Within r²SCAN, triclinic BiNbO₄ [P1̄] is found to have a shear modulus μ of 49 GPa and an E-modulus of 123 GPa.
CuInHfSe3 [Cmcm] was studied in r²SCAN+rVV10, where its shear modulus μ equals 26 GPa and its E-modulus equals 66 GPa.
Within r²SCAN, 24R-SiC is found to have a shear modulus μ of 203 GPa and an E-modulus of 469 GPa. Measurements on SiC (4H, P63mc) find a Young's modulus of 480 GPa (single crystal, 298 K, p-type layer, doubly-clamped beams, resonant beam frequency). Measurements on SiC (hexagonal (α), P63mc) find a shear modulus of 168.3 GPa (293 K).
Within r²SCAN+rVV10, rhombohedral Ba₃La₂Ge₂S₄ [R3̄m] is found to have a shear modulus μ of 28 GPa and an E-modulus of 72 GPa.
Within r²SCAN, monoclinic RaBa₂SrCe₄As₈ [C2/m] is found to have a shear modulus μ of 32 GPa and an E-modulus of 80 GPa.
AlTi3Nb2N3 [P4/mmm] was studied in r²SCAN, where its shear modulus μ equals 119 GPa and its E-modulus equals 299 GPa.
rhombohedral P₄Se₃ [R3m] was studied in r²SCAN+rVV10, where its shear modulus μ equals 8 GPa and its E-modulus equals 19 GPa.
Within r²SCAN, NbGaSi [Cmcm] is found to have a shear modulus μ of 113 GPa and an E-modulus of 273 GPa.
Within r²SCAN+rVV10, rhombohedral KOsO₃ [R3̄] is found to have a shear modulus μ of 32 GPa and an E-modulus of 85 GPa.
monoclinic ScNbN₂ [P2₁/m] was studied in r²SCAN, where its shear modulus μ equals 146 GPa and its E-modulus equals 368 GPa.
Within PBEsol, orthorhombic Sc₃ZrNb₂N₆ [Cmcm] is found to have a shear modulus μ of 188 GPa and an E-modulus of 457 GPa.
Within r²SCAN, tetragonal Pd₅AgHg₂ [I4/mmm] is found to have a shear modulus μ of 31 GPa and an E-modulus of 88 GPa.
Within PBEsol, trigonal PbLa₄Ti₄O₁₅ [P3̄c1] is found to have a shear modulus μ of 78 GPa and an E-modulus of 204 GPa.
Within r²SCAN, tetragonal CuHgZnGaTe₄ [I4̄] is found to have a shear modulus μ of 22 GPa and an E-modulus of 58 GPa.
Within PBEsol, tetragonal SrRhGa₂Al₄ [P4/mmm] is found to have a shear modulus μ of 50 GPa and an E-modulus of 126 GPa.
Hf2Te3 [R3m] was studied in r²SCAN+rVV10, where its shear modulus μ equals 19 GPa and its E-modulus equals 47 GPa.